crystal, space group, system, lab value, theory, remark, result
In5PAs4, I-4m2, -, -, PET-MAD-S 1.6 (machine-learned potential), -, formation energy per atom -0.4 eV/atom
Ga3AlAs4, Amm2, pressure: 8 GPa, -, LDA, -, lowest zone-center optical phonon frequency (negative if imaginary) 42.46 cm⁻¹
MgSiO3, Imm2, started as Imm2, "MgSiO3 (enstatite, Pbca): band gap 8.8 eV (300 K, normal-incidence specular reflectance)", PBE, -, theoretical minimum vertical band gap 4.680 eV
HfTi3O8, C2/m, +3.6% biaxial strain in the (001) plane, -, PET-OMat-S (machine-learned potential), -, atomic volume 12 Å^3/atom
HfZrBr4Cl4, P2, -1.5% uniaxial strain along [100], -, PBE+D3(BJ), -, cell parameter a 6.242 Å; b-axis length 7.706 Å; cell length c 6.423 Å; crystallographic density D_x 4.072 g/cc; avg. NN distance r_NN 2.462 Å; min. Cl–1NN distance 2.315 Å
Ge3Si, Cm, -, -, PBE, -, aggregate shear-wave velocity V_S 3.377 km s⁻¹; Θ_D (elastic) 390.9 K
TaNbO5, P2/m, -, -, MACE-MPA-0 (machine-learned potential), -, atomic volume 13 Å^3/atom
Ti2PtAl5, P2, -, -, PBE, -, DOS within ~0.2 eV of E_F 0.564 states/eV per atom
In7P5As2, C2, "ordered, space group C2, 48% unlike pairs", -, PET-OMAD-S (machine-learned potential), -, bulk modulus B 62 GPa
Nb2CN, P4/mmm, -, -, PBE, -, formation energy per atom -0.8 eV/atom
BaRu2SnO6, P4/mmm, pressure: 8 GPa, -, rSCAN, "doubtful: the k-mesh, or the interpolation on it, may be too coarse", DOS within ~0.2 eV of E_F 0.694 states/eV per atom
Al2Cu, I4/mmm, pressure: 6 GPa, -, SevenNet-l3i5 (machine-learned potential), -, lowest zone-center optical phonon frequency (negative if imaginary) 172.0 cm⁻¹